{"formula": "monoclinic HfO₂", "case": "complex formed by H at an interstitial site and H at an interstitial site, spin-polarized, total moment 1 μB at charge state -1 and 0 μB at charge state -2, not the lowest-energy structure but a metastable one at charge state -1", "xc": "DFT (r2SCAN)", "remark": "one charge is never the lowest (negative U); it has rearranged away from the named sites; the pair isn't bound at some charges; such energies were too low in their lab check", "E_em^vert (e⁻ capture, initial q = -1) [eV]": 0.57, "vertical photoionization energy for electron emission from charge state -2 [eV]": 3.74}
{"formula": "4H-SiC", "case": "Rh atom occupying a Si lattice site, Si(h) site, total magnetization 0 μ_B (q = +1) and 1 μ_B (q = 0)", "xc": "DFT (r2SCAN)", "remark": "such energies were too low in their lab check", "E_em^vert (e⁻ capture, initial q = +1) [eV]": 1.04, "vertical photoionization energy for electron emission from charge state 0 [eV]": 1.62, "classical (Franck-Condon) emission energy for radiative hole capture at charge 0 [eV]": 0.99, "vertical photoionization energy for hole emission from charge state +1 [eV]": 1.57}
{"formula": "α-quartz SiO₂", "case": "complex formed by H at an interstitial site and a native O interstitial, spin-polarized, total moment 0 μB at charge state +1 and 1 μB at charge state 0, not the lowest-energy structure but a metastable one at charge state 0", "xc": "DD-r2SCAN", "remark": "a lower electronic state was found; such values missed their lab check", "E_em^vert (e⁻ capture, initial q = +1) [eV]": 1.08, "vertical photoionization energy for hole emission from charge state +1 [eV]": 9.50}
{"formula": "monoclinic ZrO₂", "sg": "P2₁/c", "case": "Re atom occupying a Zr lattice site, spin-polarized, total moment 0 μB at charge state -3 and 1 μB at charge state -4, not the lowest-energy structure but a metastable one at charge state -3", "xc": "hybrid DFT (HSE06)", "remark": "one charge is never the lowest (negative U); a lower electronic state was found; such energies were too low in their lab check", "E_em^vert (e⁻ capture, initial q = -3) [eV]": 0.15, "vertical photoionization energy for electron emission from charge state -4 [eV]": 2.09}
{"formula": "beta-Si₃N₄", "case": "Se atom occupying a N lattice site, nitrogen site having 3 silicon neighbours, mean distance 1.74 Å, excess of spin-up over spin-down worth 0 μB at charge -1 and 1 μB at charge -2, charge -1 relaxed to a metastable form", "xc": "DD-r2SCAN", "remark": "it has rearranged away from the named sites; one charge is never the lowest (negative U); such values missed their lab check", "E_em^vert (e⁻ capture, initial q = -1) [eV]": 0.82, "vertical photoionization energy for electron emission from charge state -2 [eV]": 3.23, "classical (Franck-Condon) emission energy for radiative hole capture at charge -2 [eV]": 3.72, "vertical photoionization energy for hole emission from charge state -1 [eV]": 6.13}
{"formula": "GaN", "case": "K atom occupying a Ga lattice site, N↑ − N↓ equivalent to 2 μB at q = 0 and 1 μB at q = -1", "xc": "DFT (r2SCAN)", "remark": "the spin is unsure; such energies were too low in their lab check", "E_em^vert (e⁻ capture, initial q = 0) [eV]": 1.30, "vertical photoionization energy for electron emission from charge state -1 [eV]": 1.97, "classical (Franck-Condon) emission energy for radiative hole capture at charge -1 [eV]": 0.40, "vertical photoionization energy for hole emission from charge state 0 [eV]": 1.06}
{"formula": "sinoite (Si₂N₂O)", "case": "Al atom occupying a Si lattice site, N↑ − N↓ equivalent to 2 μB at q = +1 and 1 μB at q = 0", "xc": "DD-r2SCAN", "remark": "such values missed their lab check", "E_em^vert (e⁻ capture, initial q = +1) [eV]": 5.96, "vertical photoionization energy for hole emission from charge state +1 [eV]": 2.08}
{"formula": "InGaZnO₄", "sg": "P2/m", "case": "complex formed by a Sn atom occupying a Ga lattice site and H at an interstitial site, ordered cations, spin moment of 1 μB in the +1 charge state and 0 μB in the 0 charge state, with the +1 state in a metastable geometry", "xc": "DD-r2SCAN", "remark": "one charge is never the lowest (negative U); the pair isn't bound at some charges; such values missed their lab check", "E_em^vert (e⁻ capture, initial q = +1) [eV]": 0.42, "vertical photoionization energy for electron emission from charge state 0 [eV]": 3.51, "classical (Franck-Condon) emission energy for radiative hole capture at charge 0 [eV]": 0.57, "vertical photoionization energy for hole emission from charge state +1 [eV]": 3.66}
{"formula": "zincblende Si₀.₅Ge₀.₅", "sg": "F4̄3m", "case": "Rh atom occupying a Si lattice site, ordered compound, not a random alloy, M_tot(q = +1) = 0 μB, M_tot(q = 0) = 1 μB", "xc": "HISS", "remark": "the same atoms are lower as another defect; such values missed their lab check", "E_em^vert (e⁻ capture, initial q = +1) [eV]": 0.61, "vertical photoionization energy for electron emission from charge state 0 [eV]": 0.94, "classical (Franck-Condon) emission energy for radiative hole capture at charge 0 [eV]": 0.42, "vertical photoionization energy for hole emission from charge state +1 [eV]": 0.74}
{"formula": "Si", "case": "substitutional Be impurity, N↑ − N↓ equivalent to 0 μB at q = 0 and 1 μB at q = -1", "xc": "hybrid DFT (HSE06)", "remark": "the spin is unsure; depends on the cell's size; such energies were too low in their lab check", "E_em^vert (e⁻ capture, initial q = 0) [eV]": 1.03, "vertical photoionization energy for electron emission from charge state -1 [eV]": 1.07, "classical (Franck-Condon) emission energy for radiative hole capture at charge -1 [eV]": 0.06, "vertical photoionization energy for hole emission from charge state 0 [eV]": 0.11}
{"formula": "β-Ga₂O₃", "sg": "C2/m", "case": "Mn atom occupying a Ga lattice site, Ga site, CN = 6 (O), d_avg = 2.00 Å, M = 4 μB (q = 0), 5 μB (q = -1)", "xc": "DD-r2SCAN", "remark": "the host also self-traps holes; such values missed their lab check", "classical (Franck-Condon) emission energy for radiative hole capture at charge -1 [eV]": 2.38, "vertical photoionization energy for hole emission from charge state 0 [eV]": 5.37}
{"formula": "α-Al₂O₃", "case": "Se atom occupying an O lattice site, N↑ − N↓ equivalent to 1 μB at q = +5 and 0 μB at q = +4", "xc": "DFT (r2SCAN)", "remark": "it has rearranged away from the named sites; an unsure charge correction; such energies were too low in their lab check", "E_em^vert (e⁻ capture, initial q = +5) [eV]": 5.52, "vertical photoionization energy for hole emission from charge state +5 [eV]": 1.63}